Q: What does r²SCAN+rVV10 give for an adsorbed Ta2 cluster on an α-cristobalite SiO2(101) slab with areal densities of 2.4 nm⁻² for OSi(CH3)3 and 2.4 nm⁻² for OH (most stable structure located, not reacted with the substrate) (remark: this method missed its lab check; an atom lies within the surface; may include a change of the surface itself; rests on an intact structure that is metastable against reacting with the surface; the flat form isn't level)?
A: The E_b/n relative to isolated adatoms (positive = attractive) is 2.31 eV and the E_(N−1) + E_1 − E_N (adsorbed clusters and isolated adatom) is 4.62 eV.

Q: What does r²SCAN on HSE06 geometries give for the La-La pair (LaHf–LaHf) in monoclinic hafnium dioxide (space group P21/c) (charge -1, spin 1/2, about C1 symmetry, nucleus: O with 2 Hf at 2.08 to 2.12 Å and 2 La at 2.38 to 2.39 Å, 2.52 Å from the atom with the most spin) (remark: this charge is never the stable one; the sign means little, as η is near 1)?
A: The oxygen-17 quadrupole coupling constant (QCC) is 1.27 MHz.